LiCaGaAs2 (P3m1) by SevenNet-l3i5+D3(BJ) (machine-learned potential) => elastic stiffness c44 25.17 GPa, ν_H 0.294, longitudinal acoustic velocity (polycrystalline average) 4.257 km/s, polycrystalline transverse sound velocity 2.301 km/s, Debye temperature Θ_D from the average sound velocity 279.4 K
MgGeN2 (P-6m2) by MACE-MPA-0 (machine-learned potential) => elastic stiffness c44 125.6 GPa
Hg2SSe (P3m1) by DFT-PBEsol (remark: doubtful) => elastic stiffness c44 12.09 GPa, ν_H 0.382, longitudinal acoustic velocity (polycrystalline average) 3.067 km/s, polycrystalline transverse sound velocity 1.342 km/s, Debye temperature Θ_D from the average sound velocity 149.9 K
AlNbCo6 (P4/mmm) by SevenNet-l3i5 (machine-learned potential) => elastic stiffness c44 112.8 GPa, ν_H 0.342, longitudinal acoustic velocity (polycrystalline average) 5.844 km/s, polycrystalline transverse sound velocity 2.863 km/s, Debye temperature Θ_D from the average sound velocity 420.1 K
HgCdZnTe3 (P3m1) by SevenNet-0+D3(BJ) (machine-learned potential) => elastic stiffness c44 8.34 GPa
KYHf2O6 (P4/mmm) by MACE-MPA-0 (machine-learned potential) => elastic stiffness c44 66.31 GPa, ν_H 0.284, longitudinal acoustic velocity (polycrystalline average) 6.297 km/s, polycrystalline transverse sound velocity 3.459 km/s, Debye temperature Θ_D from the average sound velocity 479.7 K
GaAl2As3 (P-3m1) by PET-OMat-S (machine-learned potential) => elastic stiffness c44 38.26 GPa, ν_H 0.322, longitudinal acoustic velocity (polycrystalline average) 4.731 km/s, polycrystalline transverse sound velocity 2.423 km/s, Debye temperature Θ_D from the average sound velocity 302.8 K
Fe5Cu3 (I4/mmm) by MACE-MPA-0 (machine-learned potential) => elastic stiffness c44 102.6 GPa, ν_H 0.338, longitudinal acoustic velocity (polycrystalline average) 5.353 km/s, polycrystalline transverse sound velocity 2.651 km/s, Debye temperature Θ_D from the average sound velocity 387.4 K
AgNiAsI (R3m) by PET-OMat-S (machine-learned potential) => elastic stiffness c44 7.38 GPa, ν_H 0.390, longitudinal acoustic velocity (polycrystalline average) 3.277 km/s, polycrystalline transverse sound velocity 1.393 km/s, Debye temperature Θ_D from the average sound velocity 166.5 K
SnSi6C7 (R3m) by SevenNet-0+D3(BJ) (machine-learned potential) => elastic stiffness c44 94.60 GPa, ν_H 0.270, hardness (Vickers, empirical estimate) 15.88 GPa, longitudinal acoustic velocity (polycrystalline average) 9.162 km/s, polycrystalline transverse sound velocity 5.141 km/s, Debye temperature Θ_D from the average sound velocity 764.3 K
RuIr3O8 (R-3) by SevenNet-0 (machine-learned potential) => elastic stiffness c44 94.01 GPa, ν_H 0.344, longitudinal acoustic velocity (polycrystalline average) 5.945 km/s, polycrystalline transverse sound velocity 2.896 km/s, Debye temperature Θ_D from the average sound velocity 450.3 K
ZrSnTe (P4/nmm) by DFT (LDA) => elastic stiffness c44 64.12 GPa
CoAg2Cu5 (P3m1) by EAM (force field) => elastic stiffness c44 25.81 GPa
InBeAs (P6_3/mmc) by DFT-PBEsol (remark: doubtful) => elastic stiffness c44 17.14 GPa, ν_H 0.291, longitudinal acoustic velocity (polycrystalline average) 4.145 km/s, polycrystalline transverse sound velocity 2.252 km/s, Debye temperature Θ_D from the average sound velocity 275.9 K
Sn2Si3CGe4 (R3m) by PET-OMAD-S (machine-learned potential) => elastic stiffness c44 37.42 GPa, ν_H 0.267, hardness (Vickers, empirical estimate) 6.221 GPa, longitudinal acoustic velocity (polycrystalline average) 5.175 km/s, polycrystalline transverse sound velocity 2.917 km/s, Debye temperature Θ_D from the average sound velocity 347.9 K
BaPbF2I2 (R-3m) by SevenNet-0 (machine-learned potential) => elastic stiffness c44 3.98 GPa
Ti2MnRu (P4/mmm) by SevenNet-l3i5 (machine-learned potential) => elastic stiffness c44 20.64 GPa, ν_H 0.416, longitudinal acoustic velocity (polycrystalline average) 5.447 km/s, polycrystalline transverse sound velocity 2.067 km/s, Debye temperature Θ_D from the average sound velocity 288.5 K
CoF2 (P42/mnm) by CHGNet 0.3.0 (machine-learned potential) => elastic stiffness c44 21.26 GPa, ν_H 0.368 [expt.: Poisson's ratio 0.347 (rutile, 298 K, Hill average from single-crystal elastic constants, ultrasonic pulse)]
Ga2Al3As4P (R3m) by SevenNet-0 (machine-learned potential) => elastic stiffness c44 28.85 GPa
bcc elemental tantalum by DFT-PBEsol => elastic stiffness c44 77.15 GPa, ν_H 0.349, longitudinal acoustic velocity (polycrystalline average) 4.225 km/s, polycrystalline transverse sound velocity 2.036 km/s, Debye temperature Θ_D from the average sound velocity 261.4 K [expt.: C44 82 GPa (bcc, 300 K, adiabatic), Poisson's ratio 0.341 (300 K), longitudinal speed of sound 4.16 km/s, transverse speed of sound 2036 m/s (293 K), Debye temperature 240 K (calorimetric, limit at 0 K)]
InGaScAs3 (P3m1) by SevenNet-0 (machine-learned potential) => elastic stiffness c44 15.42 GPa
LuCu2Li (Fm-3m) by DFT-PBEsol => elastic stiffness c44 1.67 GPa, ν_H 0.478, longitudinal acoustic velocity (polycrystalline average) 3.044 km/s, polycrystalline transverse sound velocity 0.622 km/s, Debye temperature Θ_D from the average sound velocity 83.83 K
GaAl2Sb3 (P3m1) by PET-MAD-S 1.6 (machine-learned potential) => elastic stiffness c44 23.35 GPa
AgPb (Pm-3m) by DFT-PBE => elastic stiffness c44 12.57 GPa, ν_H 0.440